Simulation summary

Crystal  Symmetry  Case  Theory  Remark  Total magnetization of the cell [Bohr magnetons]  Maximum local spin moment [Bohr magnetons]
Ba₂LaNbO₆  C2/m  neutral oxygen monovacancy (VO) (4-fold site), simulation box of 40 atoms  r²SCAN+D3(BJ)-ATM  doubtful: the moment doesn't fit the electron count, so bands are partly filled on this k-mesh  1.111  0.102
L21 Co₂FeSi  -  substitutional gallium impurity at the silicon site (GaSi), on 1 of 8 sublattice sites  LDA  -  40.22  2.577
InSbSe3  -  P substituting for Se (next to 3 Sb) in a sheet, 8.33% P  PBE  doubtful: the moment doesn't fit the electron count, so bands are partly filled on this k-mesh  0.572  0.065
YSc5N6  P2/m  neutral Sc vacancy (site 1 of 3), 24-atom cell  r2SCAN  doubtful: the moment doesn't fit the electron count, so bands are partly filled on this k-mesh  1.734  0.178